Simulation summary

HLE17 gives the (110) surface of NbIrCuAl (space group F-43m) (4.3 Å film) a theoretical band gap of 0.00 eV.